Computed values

Crystal, Case, Theory, Remark, Result
Cl/Si(100) at a coverage of 10.2 atoms/nm² (starting from the clean p(2×2) buckled-dimer surface), "one impact of a neutral 15 eV Ar atom, incident along the normal, aimed at a point 0.1 Å from the middle of the widest gap between the top atoms, on a line that passes 0.29 Å from Cl 1.1 Å below the top and 0.60 Å from Si 3.0 Å below the top, slab at 0 K, depths below the host's highest atom, negative above it", r2SCAN molecular dynamics, "one trajectory, not a mean", total kinetic energy of the slab atoms after 1.3 fs 0.00 eV; total kinetic energy of the slab atoms after 8.9 fs 0.00 eV; total kinetic energy of the slab atoms after 16.7 fs 0.02 eV; total kinetic energy of the slab atoms after 25.2 fs 1.02 eV; total kinetic energy of the slab atoms after 29.7 fs 3.57 eV; total kinetic energy of the slab atoms after 53.5 fs 11.44 eV
bare amorphous InGaZnO4, "one impact of a neutral 25 eV Ar atom, incident along the normal, aimed at a point 0.1 Å from the middle of the widest gap between the top atoms, on a line that passes 1.13 Å from O 1.8 Å below the top and 1.83 Å from Zn 2.4 Å below the top, slab at 0 K, depths below the host's highest atom, negative above it", r2SCAN molecular dynamics, "the total energy wasn't well conserved; one trajectory, not a mean; a learned potential made the glass", total kinetic energy of the slab atoms after 43.9 fs 6.81 eV; total kinetic energy of the slab atoms after 53 fs 5.84 eV; total kinetic energy of the slab atoms after 74.9 fs 10.29 eV; total kinetic energy of the slab atoms after 110.2 fs 10.36 eV; total kinetic energy of the slab atoms after 193.8 fs 8.68 eV; total kinetic energy of the slab atoms after 298 fs 7.73 eV
"α-quartz SiO2(0001) with 9.7 geminal silanols per nm², after 9.7 exchanges per nm² of OH for Cl", "one impact of a neutral 25 eV Ar atom, incident along the normal, aimed at a point 0.1 Å from the highest Si atom, on a line that passes 1.31 Å from Cl 1.5 Å above the top and 0.10 Å from Si at the top, slab at 0 K, depths below the host's highest atom, negative above it", r2SCAN molecular dynamics, "one trajectory, not a mean", total kinetic energy of the slab atoms after 517.2 fs 4.35 eV
monoclinic-phase HfO2(-111) without adsorbates, "one impact of a neutral 25 eV He atom, incident along the normal, on a line that passes 0.80 Å from O 1.2 Å below the top and 1.59 Å from Hf 1.2 Å below the top, slab at 0 K, depths below the host's highest atom, negative above it", r2SCAN molecular dynamics, "the total energy wasn't well conserved; one trajectory, not a mean", total kinetic energy of the slab atoms after 319.2 fs 8.50 eV
β-phase Si3N4(0001) functionalized with 6.0 NH2 nm⁻² and 6.0 NH nm⁻², "one impact of a neutral 50 eV Ar atom, incident along the normal, aimed at a point 0.1 Å from the highest Si atom, on a line that passes 0.52 Å from H 0.9 Å above the top and 0.98 Å from N at the top, slab at 0 K, depths below the host's highest atom, negative above it", r2SCAN molecular dynamics, "one trajectory, not a mean", total kinetic energy of the slab atoms after 196.1 fs 12.28 eV; total kinetic energy of the slab atoms after 277 fs 10.99 eV
"GaN(0001), with three Cl for every four top Ga atoms", "one impact of a neutral 35 eV Ar atom, incident along the normal, on a line that passes 1.42 Å from Cl 1.8 Å above the top and 0.16 Å from Ga 0.1 Å below the top, slab at 0 K, depths below the host's highest atom, negative above it", r2SCAN molecular dynamics, "the total energy wasn't well conserved; one trajectory, not a mean", total kinetic energy of the slab atoms after 1 fs 0.00 eV; total kinetic energy of the slab atoms after 6 fs 0.00 eV; total kinetic energy of the slab atoms after 11 fs 0.01 eV; total kinetic energy of the slab atoms after 16.2 fs 0.20 eV; total kinetic energy of the slab atoms after 21.7 fs 2.07 eV; total kinetic energy of the slab atoms after 28 fs 6.69 eV
pristine (100) facet of TiN, "one impact of a neutral 25 eV Ar atom, incident along the normal, aimed at a point 0.1 Å from the highest Ti atom, on a line that passes 0.10 Å from Ti 0.2 Å below the top and 0.10 Å from N 2.2 Å below the top, slab at 0 K, depths below the host's highest atom, negative above it", r2SCAN molecular dynamics, "one trajectory, not a mean", total kinetic energy of the slab atoms after 1.2 fs 0.00 eV; total kinetic energy of the slab atoms after 7.1 fs 0.00 eV; total kinetic energy of the slab atoms after 13 fs 0.00 eV; total kinetic energy of the slab atoms after 18.9 fs 0.00 eV; total kinetic energy of the slab atoms after 25.2 fs 0.51 eV; total kinetic energy of the slab atoms after 29.9 fs 6.74 eV